aqueous [Ag(C3H4N2)(OH)], linear, singlet, ligand bound by 1 ring N, protonated at ring N; ligand, in any protonation state: imidazole / B3LYP-D4/C-PCM with no outer waters / N-H bond length of the most positive H 1.019 Å / zero-point energy 222.5 kJ/mol / coordination number of Ag 2